Calculated properties

Calculations on ScRhAu2 in P4/mmm (uniaxially strained by +3% along [110]) with HSE06 yield an electronic density of states near the Fermi level (within about 0.2 eV) of 0.104 states/eV per atom, a strain energy Es of 3.826 meV/atom and a uniaxial stress (tension positive) of 2.364 GPa. Calculations on Zn2ScAl3O8 in R-3m with MACE-MPA-0 (machine-learned potential) yield an enthalpy of formation of -2.80 eV/atom. With PBEsol, we obtain for Cu2CdSiSe2Te2 in Fmm2 a bulk modulus B of 61 GPa. With mBEEF, we obtain for HfTiCN in P-6m2 (remark: doubtful: it includes the strain energy of another functional's geometry) an enthalpy of formation of -1.21 eV/atom. Calculations on V8Pd in I4/mmm (1.5 GPa) with MEAM (force field) (remark: without LO-TO splitting) yield a highest phonon wavenumber at q = 0 (without LO–TO splitting) of 266 cm-1. Calculations on CdZnSn2As4 in I-4 (at 3 GPa) with r²SCAN yield a relative change in volume ΔV/V0 of -4.496 %. With MS-PBEl, we obtain for CsRbHCl in R3m (+1.6% (0001) biaxial strain, out-of-plane dimension fixed) a strain energy Es of 1.130 meV/atom and an average in-plane normal stress (+ tensile, − compressive) of 0.332 GPa. With r²SCAN, we obtain for AgCaScF6 in P3 (remark: without LO-TO splitting) a highest phonon wavenumber at q = 0 (without LO–TO splitting) of 435 cm-1.